DFT results

Within GGA-PBEsol, cubic ordered Al0.25Ga0.75P in P-43m (biaxial ε_∥ = -2.4%, (001) plane) is found to have a computed energy gap of 1.2 eV.